ZrSbS₄ [#12] was studied in r2SCAN+rVV10, where its absorptive part of the interband relative permittivity at 0.5 eV equals 0.00, its absorptive part of the interband relative permittivity at 0.75 eV equals 0.16, its absorptive part of the interband relative permittivity at 1 eV equals 0.32, its absorptive part of the interband relative permittivity at 1.25 eV equals 0.89, its absorptive part of the interband relative permittivity at 1.5 eV equals 2.1 and its absorptive part of the interband relative permittivity at 2 eV equals 6.2.
Within r2SCAN+rVV10, Sr₂ZrTe₄ [#55] is found to have a zirconium 4d occupation number per atom of 2.6, a tellurium 5s occupation number per atom of 1.8, a band center ε_5s − E_VBM of occupied Te states of -10.60 eV, a tellurium 5p occupation number per atom of 5.0 and a band center ε_5p − E_VBM of occupied Te states of -2.18 eV.
KBeGaAs2 [C2/m] was studied in r2SCAN shifted to the HSE06 gap, where its computed onset energy in excess of the band gap Eg equals 0.10 eV, its direct optical absorption onset E_onset at 10 μm⁻¹ equals 2.70 eV, its direct absorption coefficient at 589 nm equals 2.2 per μm and its maximum theoretical PV efficiency for a 0.5-micrometer-thick absorber (direct absorption only) equals 28.2 %.
Within DFT (r2SCAN), V2Ru [C2/m] is found to have a plasma frequency of 5.44 eV, a root-mean-square Fermi velocity of 4.65 ×10⁵ m/s, a product of electrical resistivity ρ and carrier mean free path λ of 8.19 ×10⁻¹⁶ Ω m², a lowest Drude plasma frequency of 5.13 eV, a largest intraband plasma frequency of 5.68 eV and a ρλ along the most favorable axis of 7.65 ×10⁻¹⁶ Ω m².
Within DFT (r2SCAN), Ag₉Zn₂Al [#123] is found to have a (ρλ)_max (worst transport axis) of 10.8 ×10⁻¹⁶ Ω m².
Within r2SCAN+rVV10, KSr₂AcS₄ [#10] is found to have a formation energy per atom of -2.30 eV atom⁻¹.
Within DFT (r2SCAN), Pb₄Os₆O₁₉ [#197] is found to have an Os spin moment magnitude (with SOC) of 0.46 μ_B.
Sc4AuGeC2 [P-6m2] was studied in DFT (r2SCAN), where its mean imaginary dielectric constant ε₂ due to interband transitions at wavelengths of 800 to 2500 nm equals 15.
Within hybrid DFT (HSE06), PdPt3Se8 [R-3m] is found to have a computed smallest valence-to-conduction band separation at the same k-point of 0.73 eV, a computed electronic band gap Eg with SOC included of 0.07 eV and a computed spin-orbit-corrected direct band-gap energy of 0.66 eV.
La₂NiPd₃Sb₄ [#115] was studied in DFT (r2SCAN), where its lanthanum 5d occupation number per atom equals 2.1, its mean energy of the filled lanthanum 5d states measured from the Fermi level equals -2.47 eV, its lanthanum 4f occupation number per atom equals 0.2, its mean energy of the filled lanthanum 4f states measured from the Fermi level equals -1.70 eV, its nickel 3d occupation number per atom equals 9.0 and its mean energy of the filled nickel 3d states measured from the Fermi level equals -1.50 eV.
PrRu2P2 [I4/mmm] was studied in DFT (r2SCAN) (remark: metallic, and in good metals electrons carry most of the heat), where its Pugh's ductility index (B/G) equals 1.69, its longitudinal elastic wave velocity (vl) equals 5.29 km s⁻¹, its shear sound velocity equals 3.04 km s⁻¹, its Debye-averaged speed of sound equals 3.38 km s⁻¹, its Debye temperature (ΘD) equals 389 K and its minimal lattice thermal conductivity (k_min) equals 0.95 W/m-K.
Within DFT (r2SCAN), AgZn₅ [#38] is found to have an absorptive part of the interband relative permittivity at 0.5 eV of 79, an absorptive part of the interband relative permittivity at 0.75 eV of 38, an absorptive part of the interband relative permittivity at 1 eV of 18, an absorptive part of the interband relative permittivity at 1.25 eV of 22, an absorptive part of the interband relative permittivity at 1.5 eV of 36 and an absorptive part of the interband relative permittivity at 2 eV of 38.
Within DFT (r2SCAN), Ti₂Nb₃Mo₄ [#164] is found to have a titanium 3d occupation number per atom of 2.8, a mean energy of the filled titanium 3d states measured from the Fermi level of -1.45 eV, a niobium 4d occupation number per atom of 4.3, a mean energy of the filled niobium 4d states measured from the Fermi level of -1.96 eV, a molybdenum 4d occupation number per atom of 5.3 and a mean energy of the filled molybdenum 4d states measured from the Fermi level of -1.86 eV.
Within r2SCAN+U shifted to the HSE06 gap, Co3OF5 [P21] is found to have a refractive index in the long-wavelength limit of 1.80, a high-frequency dielectric constant of 3.24, a refractive index at 589 nm of 1.90, a birefringence Δn at long wavelengths of 0.162, a 589 nm birefringence of 0.254 and a direct optical absorption onset E_onset at 1 μm⁻¹ of 2.75 eV.
Ni₉IrGa₂ [#123] was studied in DFT (r2SCAN), where its mean Ni Bader volume equals 10.8 Å3, its mean Ir Bader volume equals 15.9 Å3 and its mean Ga Bader volume equals 11.1 Å3.
BaSrAg₅Al₅ [#38] was studied in DFT (r2SCAN), where its color coordinate L* equals 81, its redness (a*) equals -1, its CIE b* equals 1 and its chroma C* equals 1.
NaPbVO₅ [#15] was studied in hybrid DFT (HSE06), where its computed bandgap equals 2.85 eV.
TiWNi₁₄ [#123] was studied in DFT (r2SCAN), where its net magnetization equals 0.30 μ_B/atom.
Within DFT (r2SCAN), Y₃ScRh₈ [#160] is found to have an unscreened Drude plasma energy of 3.58 eV, a lowest bare plasma energy over all polarisations of 3.51 eV, a lowest plasmon energy of 9.78 eV, a plasmonic quality factor −ε1/ε2 at 633 nm of 0.48, a fraction of incident sunlight absorbed by an opaque specimen of 32 % and a visible transmittance T_vis at a film thickness of 10 nm of 17 %.
LaMnF₅ [#15] was studied in r2SCAN+U, where its Pugh's ductility index (B/G) equals 3.26, its longitudinal elastic wave velocity (vl) equals 5.27 km s⁻¹, its shear sound velocity equals 2.46 km s⁻¹, its Debye-averaged speed of sound equals 2.77 km s⁻¹, its Debye temperature (ΘD) equals 319 K and its minimal lattice thermal conductivity (k_min) equals 0.85 W/m-K.
C₂H₂CdClN₃ [#15] was studied in r2SCAN+rVV10, where its energy separation between the two highest valence bands equals 0.01 eV.
SrRhSb2 [Cmcm] was studied in r2SCAN+rVV10, where its V/N equals 25.6 A^3/atom.
C₂₂H₁₆N₂O₈ [#2] was studied in r2SCAN+rVV10, where its effective mass of electrons equals 8.50 m_0.
Within DFT (r2SCAN), PaVO4F [C2/m] is found to have an effective mass of electrons of 5.70 m_0.